{"compound": "Co2Sc3Si4(010) surface", "space_group": "C2/m", "system": "3.9-Å-thick slab", "method": "DFT (PBEsol)", "density of states within about 0.2 eV of the Fermi level [states/eV per atom]": 0.861}
{"compound": "Al2Mo3C", "space_group": "P4132", "system": "Hg_Al, substitution level 1/8", "method": "DFT (r2SCAN)", "lattice constant a [Å]": 6.885, "mean distance from the doped site to its 12 nearest neighbours [Å]": 2.877, "change in volume per atom [%]": 1.414}